Simulation summary

CuSi2P2 (I41/amd, #141) was studied in PBEsol, quasi-harmonic to first order, where its direction-averaged linear CTE at 300 K from PBEsol equals 3.3 ppm/K, its mean linear CTE (300–1000 K, PBEsol) equals 4.5 ppm/K, its mode-averaged Grüneisen parameter at 300 K calculated with the PBEsol functional equals 0.50 and its PBEsol temperature derivative of pressure at constant volume at 300 K equals 0.97 MPa/K.
Within PBEsol, quasi-harmonic to first order, SrLaNi4P4 (P4/mmm) is found to have a direction-averaged linear CTE at 300 K from PBEsol of 19.3 ppm/K, a mode-averaged Grüneisen parameter at 300 K calculated with the PBEsol functional of 2.25 and a PBEsol temperature derivative of pressure at constant volume at 300 K of 5.77 MPa/K.